gaseous SnCl3Br, name: bromotrichlorotin by ωB97M-V//ωB97X-D3(BJ) (remark: not checked against measurements) => vertical ionization energy 11.38 eV, adiabatic ionization potential 10.81 eV, vertical electron affinity 1.34 eV, EA_adiab 2.50 eV, first VDE of the corresponding monoanion 3.67 eV
gaseous GaMe(NMe2), name: (dimethylamido)(methyl)gallium by ωB97M-V//ωB97X-D3(BJ) (remark: not checked against measurements) => vertical ionization energy 7.30 eV, adiabatic ionization potential 6.08 eV, vertical electron affinity 0.80 eV, EA_adiab 1.29 eV, first VDE of the corresponding monoanion 1.61 eV
gaseous SiH3Ph, name: phenylsilane by B2GP-PLYP-D3(BJ)//ωB97X-D3(BJ) (remark: not checked against measurements) => vertical ionization energy 9.28 eV, adiabatic ionization potential 9.03 eV
gaseous PbMe4, name: tetramethyllead by PBE0-D3(BJ)//ωB97X-D3(BJ) (remark: not checked against measurements) => vertical ionization energy 8.86 eV, adiabatic ionization potential 8.02 eV
gaseous Te(CF3), name: (trifluoromethyl)tellurium by CCSD(T)//ωB97X-D3(BJ) (remark: not checked against measurements) => vertical ionization energy 9.39 eV, adiabatic ionization potential 9.22 eV, vertical electron affinity 2.53 eV, EA_adiab 2.64 eV, first VDE of the corresponding monoanion 2.74 eV
gaseous MoO2ClI, name: chloroiododioxomolybdenum by r²SCAN-D4//ωB97X-D3(BJ) (remark: not checked against measurements) => vertical ionization energy 10.29 eV, EA_adiab 2.54 eV
gaseous InH3(py), name: trihydrido(pyridine)indium by r²SCAN-D4//ωB97X-D3(BJ) (remark: not checked against measurements) => vertical ionization energy 8.90 eV, IE_ad (cation made up of loosely associated fragments) 7.29 eV, vertical electron affinity 0.26 eV, EA_adiab 0.70 eV, first VDE of the corresponding monoanion 0.92 eV
gaseous InH2Cl, name: chlorodihydridoindium by B2GP-PLYP-D3(BJ)//ωB97X-D3(BJ) (remark: not checked against measurements) => vertical ionization energy 10.72 eV, adiabatic ionization potential 10.07 eV, vertical electron affinity 0.40 eV, EA_adiab 1.01 eV, first VDE of the corresponding monoanion 1.93 eV
gaseous FeOF2, name: difluorooxoiron by PBE0-D3(BJ)//ωB97X-D3(BJ) (remark: not checked against measurements) => vertical ionization energy 11.77 eV, vertical electron affinity 3.00 eV, first VDE of the corresponding monoanion 3.98 eV
gaseous SnH2(NMe3), name: dihydrido(trimethylamine)tin by B2GP-PLYP-D3(BJ)//ωB97X-D3(BJ) (remark: not checked against measurements) => vertical ionization energy 7.45 eV, adiabatic ionization potential 6.96 eV, adiabatic electron affinity for forming the anion as weakly bound fragments 0.18 eV, VDE of the anion (dissociated into weakly bound fragments) 1.26 eV
gaseous Ru(Me-amd)2(CO)2, name: dicarbonylbis(N,N'-dimethylacetamidinato)ruthenium by r²SCAN-D4//ωB97X-D3(BJ) (remark: not checked against measurements) => vertical ionization energy 6.69 eV, adiabatic ionization potential 6.55 eV, EA_adiab 0.35 eV, first VDE of the corresponding monoanion 1.95 eV
gaseous SiO(OH)2, name: dihydroxooxosilicon by PBE0-D3(BJ)//ωB97X-D3(BJ) (remark: not checked against measurements) => vertical ionization energy 10.90 eV, adiabatic ionization potential 10.27 eV, EA_adiab 0.67 eV, first VDE of the corresponding monoanion 1.90 eV
gaseous SiEtCl2, name: dichloro(ethyl)silicon by r²SCAN-D4//ωB97X-D3(BJ) (remark: not checked against measurements) => vertical ionization energy 8.30 eV, adiabatic ionization potential 7.24 eV, vertical electron affinity 1.08 eV, first VDE of the corresponding monoanion 2.65 eV
gaseous MoOF3, name: trifluorooxomolybdenum by r²SCAN-D4//ωB97X-D3(BJ) (remark: not checked against measurements) => vertical ionization energy 9.38 eV, adiabatic ionization potential 8.84 eV, vertical electron affinity 1.15 eV, EA_adiab 2.12 eV, first VDE of the corresponding monoanion 2.80 eV
gaseous C7F8, name: octafluorotoluene by PBE0-D3(BJ)//ωB97X-D3(BJ) => vertical ionization energy 10.00 eV, adiabatic ionization potential 9.59 eV
gaseous InH2(NH2), name: amidodihydridoindium by B2GP-PLYP-D3(BJ)//ωB97X-D3(BJ) (remark: not checked against measurements) => vertical ionization energy 9.20 eV, adiabatic ionization potential 8.53 eV, EA_adiab 0.26 eV, first VDE of the corresponding monoanion 0.98 eV
gaseous WSCl4, name: tetrachlorosulfidotungsten by PBE0-D3(BJ)//ωB97X-D3(BJ) (remark: not checked against measurements; an electronic state is unsure) => vertical ionization energy 10.47 eV
gaseous POF3, name: phosphoryl fluoride by CCSD(T)//ωB97X-D3(BJ) (remark: not checked against measurements) => vertical ionization energy 13.49 eV, adiabatic ionization potential 12.51 eV, EA_adiab -0.01 eV, first VDE of the corresponding monoanion 3.15 eV
gaseous Ga(SMe)3, name: tris(methanethiolato)gallium by PBE0-D3(BJ)//ωB97X-D3(BJ) (remark: not checked against measurements) => vertical ionization energy 8.56 eV, adiabatic ionization potential 8.46 eV, EA_adiab 0.84 eV, first VDE of the corresponding monoanion 2.03 eV
gaseous PBr, name: phosphorus monobromide by ωB97M-V//ωB97X-D3(BJ) (remark: not checked against measurements) => vertical ionization energy 9.01 eV, adiabatic ionization potential 8.86 eV, vertical electron affinity 1.16 eV, EA_adiab 1.31 eV, first VDE of the corresponding monoanion 1.42 eV
gaseous AsH2Me, name: methylarsine by B2GP-PLYP-D3(BJ)//ωB97X-D3(BJ) => vertical ionization energy 9.59 eV, adiabatic ionization potential 8.91 eV
gaseous As(SiMe3)Cl2, name: dichloro(trimethylsilyl)arsine by B2GP-PLYP-D3(BJ)//ωB97X-D3(BJ) (remark: not checked against measurements) => vertical ionization energy 8.71 eV, adiabatic ionization potential 8.21 eV, EA_adiab 1.61 eV, first VDE of the corresponding monoanion 3.50 eV
gaseous TiH2Cl2, name: dichlorodihydridotitanium by ωB97M-V//ωB97X-D3(BJ) (remark: not checked against measurements) => vertical ionization energy 11.74 eV, IP_ad (cation rearranges during geometry optimization) 7.83 eV, vertical electron affinity 1.99 eV, EA_adiab 2.43 eV, first VDE of the corresponding monoanion 2.75 eV
gaseous Nb(NMe2)4, name: tetrakis(dimethylamido)niobium by B2GP-PLYP-D3(BJ)//ωB97X-D3(BJ) (remark: not checked against measurements) => vertical ionization energy 5.39 eV, adiabatic ionization potential 4.65 eV